DFT results

| crystal | symmetry | case | theory | mean in-plane stress, positive in tension [GPa] |
|---|---|---|---|---|
| orthorhombic PdSn4 | No. 68 | +1% biaxial strain in the (001) plane | PBEsol | 1.053 |